Simulation summary

(100)-oriented Ti$_2$Mo$_2$CN surface in Imm2, No. 44, 4.2 Å film / DFT-PBE / surface energy: 1.97 J/m²
ordered SnS$_{1.5}$Te$_{0.5}$ in R$\bar{3}$m, No. 166, neutral sulfur vacancy, 24-atom cell, from the pure elements / DFT-PBEsol / defect formation energy: 1.22 eV